DFT results

crystal & case & method & result \\
\hline
second intermediate in Ge–Sn bond cleavage of GeF3-SnH3 (GeSn cluster model) by HF in water & 3 further explicit waters, etchant at 1 mol/L, associative path; at this point: adduct & B3LYP-D4/C-PCM & Ge-Sn distance (bond to the leaving group) 2.630 Å; Ge-O distance (new bond) 2.124 Å; angle between the new bond and the bond to the leaving group 177 degrees \\
the third transition state in the aqueous cleavage of the Ge-Sn bond of GeF3-SnH3 (a cluster model of GeSn) by OH⁻ & 3 further explicit waters, etchant at 1 mol/L, associative path; at this point: H transfer & B3LYP-D4/C-PCM & Ge-Sn distance (bond to the leaving group) 4.886 Å; magnitude of the imaginary frequency 346 cm-1 \\
fourth transition state in the aqueous cleavage of the Ge-Sn bond of Ge(OH)3-SnH3 (a cluster model of GeSn) by HF2⁻ & 3 further explicit waters, etchant at 1 mol/L, associative path; at this point: 2 H transfers & B3LYP-D4/C-PCM & Ge-Sn distance (bond to the leaving group) 5.361 Å; magnitude of the imaginary frequency 1305 cm-1 \\
third transition state for cleavage of the Ge–Sn bond in the GeSn cluster model Ge(OH)3-SnH3 by HF2⁻ in aqueous solution & 3 further explicit waters, etchant at 1 mol/L, associative path; at this point: Ge-F forms and H transfer & B3LYP-D4/C-PCM & Ge-Sn distance (bond to the leaving group) 4.540 Å; magnitude of the imaginary frequency 167 cm-1; Ge-F distance (forming bond) 2.394 Å; angle between the forming bond and the bond to the leaving group 63 degrees \\